Simulation summary

FeV₂O₆ (P1, No. 1); r2SCAN+U shifted to the HSE06 gap; calculated optical absorption onset relative to E_g: 0.15 eV; E_onset (direct absorption, α = 10/μm): 1.54 eV; direct-transition absorption coefficient α(589 nm): 0.20 per μm; ideal solar cell efficiency for a 0.5 μm thick absorber with direct absorption only: 20.4 %
SrBiBS₄ (P2₁/m, No. 11); r2SCAN shifted to the HSE06 gap; calculated optical absorption onset relative to E_g: 0.19 eV; E_onset (direct absorption, α = 10/μm): 2.98 eV; direct-transition absorption coefficient α(589 nm): 0.00 per μm; ideal solar cell efficiency for a 0.5 μm thick absorber with direct absorption only: 9.4 %
TlCu3S2 (C2/m); r2SCAN shifted to the HSE06 gap; calculated optical absorption onset relative to E_g: 0.29 eV; E_onset (direct absorption, α = 10/μm): 2.08 eV; direct-transition absorption coefficient α(589 nm): 11 per μm; ideal solar cell efficiency for a 0.5 μm thick absorber with direct absorption only: 24.8 %
Li2ThTe3 (C2/m); r2SCAN+rVV10 shifted to the HSE06 gap; calculated optical absorption onset relative to E_g: 0.51 eV; E_onset (direct absorption, α = 10/μm): 2.67 eV; direct-transition absorption coefficient α(589 nm): 0.032 per μm; ideal solar cell efficiency for a 0.5 μm thick absorber with direct absorption only: 12.1 %
SnVF₄ (C2/c, No. 15); r2SCAN+U shifted to the HSE06 gap; calculated optical absorption onset relative to E_g: 0.27 eV; E_onset (direct absorption, α = 10/μm): 5.50 eV; direct-transition absorption coefficient α(589 nm): 0.00 per μm; ideal solar cell efficiency for a 0.5 μm thick absorber with direct absorption only: 12.7 %
K3Li2RuF9 (P-3m1); r2SCAN shifted to the HSE06 gap; calculated optical absorption onset relative to E_g: 0.03 eV; E_onset (direct absorption, α = 10/μm): 4.68 eV; direct-transition absorption coefficient α(589 nm): 0.00 per μm; ideal solar cell efficiency for a 0.5 μm thick absorber with direct absorption only: 2.9 %
TlAc₂OsO₈ (P1̄, No. 2); r2SCAN shifted to the HSE06 gap; calculated optical absorption onset relative to E_g: 0.11 eV; E_onset (direct absorption, α = 10/μm): 2.11 eV; direct-transition absorption coefficient α(589 nm): 9.9 per μm; ideal solar cell efficiency for a 0.5 μm thick absorber with direct absorption only: 24.9 %
Rb2KHgF6 (P-1); r2SCAN shifted to the HSE06 gap; calculated optical absorption onset relative to E_g: 0.09 eV; E_onset (direct absorption, α = 10/μm): 3.97 eV; direct-transition absorption coefficient α(589 nm): 0.00 per μm; ideal solar cell efficiency for a 0.5 μm thick absorber with direct absorption only: 9.9 %
Fr₂HgF₅ (P4/mmm, No. 123); r2SCAN shifted to the HSE06 gap; calculated optical absorption onset relative to E_g: 0.58 eV; E_onset (direct absorption, α = 10/μm): 2.25 eV; direct-transition absorption coefficient α(589 nm): 0.00 per μm; ideal solar cell efficiency for a 0.5 μm thick absorber with direct absorption only: 3.8 %
BiRuF6 (R-3); r2SCAN shifted to the HSE06 gap; calculated optical absorption onset relative to E_g: 0.46 eV; E_onset (direct absorption, α = 10/μm): 4.11 eV; direct-transition absorption coefficient α(589 nm): 0.00 per μm; ideal solar cell efficiency for a 0.5 μm thick absorber with direct absorption only: 2.3 %
PbYCuS₃ (Pnma, No. 62); r2SCAN shifted to the HSE06 gap; calculated optical absorption onset relative to E_g: 0.12 eV; E_onset (direct absorption, α = 10/μm): 3.16 eV; direct-transition absorption coefficient α(589 nm): 0.00 per μm; ideal solar cell efficiency for a 0.5 μm thick absorber with direct absorption only: 9.3 %
MgRu₂O₆ (P4₂/mnm, No. 136); r2SCAN shifted to the HSE06 gap; calculated optical absorption onset relative to E_g: 0.16 eV; E_onset (direct absorption, α = 10/μm): 1.82 eV; direct-transition absorption coefficient α(589 nm): 18 per μm; ideal solar cell efficiency for a 0.5 μm thick absorber with direct absorption only: 27.6 %
K₅MnH₈ (Cmmm, No. 65); r2SCAN shifted to the HSE06 gap; calculated optical absorption onset relative to E_g: 2.08 eV; E_onset (direct absorption, α = 10/μm): 5.71 eV; direct-transition absorption coefficient α(589 nm): 0.00 per μm; ideal solar cell efficiency for a 0.5 μm thick absorber with direct absorption only: 1.2 %
Ba₃Bi₂O (Pbam, No. 55); r2SCAN+rVV10 shifted to the HSE06 gap; calculated optical absorption onset relative to E_g: 0.42 eV; E_onset (direct absorption, α = 10/μm): 1.57 eV; direct-transition absorption coefficient α(589 nm): 11 per μm; ideal solar cell efficiency for a 0.5 μm thick absorber with direct absorption only: 14.7 %
Li₂PdSe₂ (Cmc2₁, No. 36); r2SCAN shifted to the HSE06 gap; calculated optical absorption onset relative to E_g: 0.64 eV; E_onset (direct absorption, α = 10/μm): 2.19 eV; direct-transition absorption coefficient α(589 nm): 4.8 per μm; ideal solar cell efficiency for a 0.5 μm thick absorber with direct absorption only: 14.0 %
Hf3Pt4Bi4 (I-42m); r2SCAN shifted to the HSE06 gap; calculated optical absorption onset relative to E_g: 0.28 eV; E_onset (direct absorption, α = 10/μm): 1.31 eV; direct-transition absorption coefficient α(589 nm): 34 per μm; ideal solar cell efficiency for a 0.5 μm thick absorber with direct absorption only: 12.8 %
UOBr2 (Cm); r2SCAN+rVV10 shifted to the HSE06 gap; calculated optical absorption onset relative to E_g: 0.01 eV; E_onset (direct absorption, α = 10/μm): 2.51 eV; direct-transition absorption coefficient α(589 nm): 0.00 per μm; ideal solar cell efficiency for a 0.5 μm thick absorber with direct absorption only: 12.8 %
AgBi₂InS₅ (Cmc2₁, No. 36); r2SCAN shifted to the HSE06 gap+SOC; calculated optical absorption onset relative to E_g: 0.25 eV; E_onset (direct absorption, α = 10/μm): 2.42 eV; direct-transition absorption coefficient α(589 nm): 2.2 per μm; ideal solar cell efficiency for a 0.5 μm thick absorber with direct absorption only: 23.3 %
C₁₁H₁₁BrN₂O₂ (P2₁, No. 4); r2SCAN+rVV10 shifted to the HSE06 gap; calculated optical absorption onset relative to E_g: 0.00 eV; E_onset (direct absorption, α = 10/μm): 3.45 eV; direct-transition absorption coefficient α(589 nm): 0.00 per μm; ideal solar cell efficiency for a 0.5 μm thick absorber with direct absorption only: 13.2 %
Ba₂GaSiP (P2₁/m, No. 11); r2SCAN+rVV10 shifted to the HSE06 gap; calculated optical absorption onset relative to E_g: 0.38 eV; E_onset (direct absorption, α = 10/μm): 0.99 eV; direct-transition absorption coefficient α(589 nm): 26 per μm; ideal solar cell efficiency for a 0.5 μm thick absorber with direct absorption only: 7.8 %
BiNiCrO5 (P-1); r2SCAN+U shifted to the HSE06 gap; calculated optical absorption onset relative to E_g: 0.11 eV; E_onset (direct absorption, α = 10/μm): 3.53 eV; direct-transition absorption coefficient α(589 nm): 1.0 per μm; ideal solar cell efficiency for a 0.5 μm thick absorber with direct absorption only: 17.1 %
BiRuTe (P2₁/c, No. 14); r2SCAN shifted to the HSE06 gap+SOC; calculated optical absorption onset relative to E_g: 0.12 eV; E_onset (direct absorption, α = 10/μm): 1.26 eV; direct-transition absorption coefficient α(589 nm): 42 per μm; ideal solar cell efficiency for a 0.5 μm thick absorber with direct absorption only: 23.6 %
PuSe₂Br₂ (P1̄, No. 2); r2SCAN+rVV10 shifted to the HSE06 gap; calculated optical absorption onset relative to E_g: 0.15 eV; E_onset (direct absorption, α = 10/μm): 1.35 eV; direct-transition absorption coefficient α(589 nm): 14 per μm; ideal solar cell efficiency for a 0.5 μm thick absorber with direct absorption only: 26.3 %
RbYbSb (P4/nmm); r2SCAN+rVV10 shifted to the HSE06 gap; calculated optical absorption onset relative to E_g: 0.07 eV; E_onset (direct absorption, α = 10/μm): 1.99 eV; direct-transition absorption coefficient α(589 nm): 13 per μm; ideal solar cell efficiency for a 0.5 μm thick absorber with direct absorption only: 23.6 %
Cs₂RbGa₉ (I4̄m2, No. 119); r2SCAN shifted to the HSE06 gap; calculated optical absorption onset relative to E_g: 0.23 eV; E_onset (direct absorption, α = 10/μm): 0.95 eV; direct-transition absorption coefficient α(589 nm): 62 per μm; ideal solar cell efficiency for a 0.5 μm thick absorber with direct absorption only: 13.8 %
Cs₂RbUS₄ (P2/m, No. 10); r2SCAN+rVV10 shifted to the HSE06 gap; calculated optical absorption onset relative to E_g: 0.32 eV; E_onset (direct absorption, α = 10/μm): 3.18 eV; direct-transition absorption coefficient α(589 nm): 0.00 per μm; ideal solar cell efficiency for a 0.5 μm thick absorber with direct absorption only: 9.4 %
AgCuCdCl₄ (Imma, No. 74); r2SCAN shifted to the HSE06 gap; calculated optical absorption onset relative to E_g: 0.91 eV; E_onset (direct absorption, α = 10/μm): 4.40 eV; direct-transition absorption coefficient α(589 nm): 0.00 per μm; ideal solar cell efficiency for a 0.5 μm thick absorber with direct absorption only: 6.8 %
La₃OsO₇ (Cmcm, No. 63); r2SCAN shifted to the HSE06 gap; calculated optical absorption onset relative to E_g: 0.14 eV; E_onset (direct absorption, α = 10/μm): 2.80 eV; direct-transition absorption coefficient α(589 nm): 0.00 per μm; ideal solar cell efficiency for a 0.5 μm thick absorber with direct absorption only: 9.5 %
RbLi₂AcSb₂ (P3̄m1, No. 164); r2SCAN+rVV10 shifted to the HSE06 gap; calculated optical absorption onset relative to E_g: 0.60 eV; E_onset (direct absorption, α = 10/μm): 1.96 eV; direct-transition absorption coefficient α(589 nm): 38 per μm; ideal solar cell efficiency for a 0.5 μm thick absorber with direct absorption only: 15.7 %
LuCu₂O₄ (I4₁/a, No. 88); r2SCAN shifted to the HSE06 gap; calculated optical absorption onset relative to E_g: 0.05 eV; E_onset (direct absorption, α = 10/μm): 1.95 eV; direct-transition absorption coefficient α(589 nm): 16 per μm; ideal solar cell efficiency for a 0.5 μm thick absorber with direct absorption only: 21.1 %
LiBaMoN₃ (Cmcm, No. 63); r2SCAN shifted to the HSE06 gap; calculated optical absorption onset relative to E_g: 0.29 eV; E_onset (direct absorption, α = 10/μm): 2.00 eV; direct-transition absorption coefficient α(589 nm): 13 per μm; ideal solar cell efficiency for a 0.5 μm thick absorber with direct absorption only: 22.9 %
BaZnPF (P4/nmm, No. 129); r2SCAN shifted to the HSE06 gap; calculated optical absorption onset relative to E_g: 1.44 eV; E_onset (direct absorption, α = 10/μm): 3.50 eV; direct-transition absorption coefficient α(589 nm): 0.19 per μm; ideal solar cell efficiency for a 0.5 μm thick absorber with direct absorption only: 6.0 %